## Sr₂TiZnO₆ (P4/mmm, No. 123)
PBE results
density of states within about 0.2 eV of the Fermi level: 0.705 states/eV per atom

## GeSi₃C₃Sn (P3m1, No. 156), +2.4% biaxial (112̄0) strain at constant perpendicular cell length
GFN1-xTB (tight binding) results
density of states within about 0.2 eV of the Fermi level: 0.130 states/eV per atom
energy relative to the unstrained cell: 16.72 meV/atom
mean in-plane stress, positive in tension: 7.524 GPa

## Mn3CuAu2Sn2 (Amm2)
rSCAN results
density of states within about 0.2 eV of the Fermi level: 0.539 states/eV per atom
spin polarisation near the Fermi level: -43.87 %
largest spin moment on one atom: 3.728 μB

## Cd₂AsF (R3m, No. 160), 2 GPa
LDA results
remark: doubtful: it relaxed to a cell whose proportions differ from the given one's by over 8%
density of states within about 0.2 eV of the Fermi level: 0.067 states/eV per atom

## CoNiGeSi (P2₁, No. 4), -1% (001) biaxial strain
PBE results
density of states within about 0.2 eV of the Fermi level: 0.450 states/eV per atom
energy relative to the unstrained cell: 1.700 meV/atom
mean in-plane stress, positive in tension: -2.365 GPa

## YPbPS (P4/mmm, No. 123)
PBEsol results
density of states within about 0.2 eV of the Fermi level: 0.057 states/eV per atom

## TaGe (P6₃/mmc, No. 194)
RPBE results
density of states within about 0.2 eV of the Fermi level: 0.858 states/eV per atom
mean Fermi velocity: 3.840 10⁵ m/s

## bcc iron
RPBE results
density of states within about 0.2 eV of the Fermi level: 0.988 states/eV per atom
mean Fermi velocity: 3.779 10⁵ m/s
spin polarisation near the Fermi level: 42.29 %
largest spin moment on one atom: 2.306 μB
experiment: ordered moment 2.2 μB (bcc, for Fe, 0 K, neutron diffraction)